Calculated properties

| Crystal | Space group | Case | Functional | Remark | Formation energy [eV] |
|---|---|---|---|---|---|
| Pd5Se8 | I-4m2 | neutral Pd vacancy (6-fold site), 26-atom supercell, Pd-rich conditions | PBEsol | doubtful: it relaxed to a cell whose proportions differ from the given one's by over 8% | 1.91 |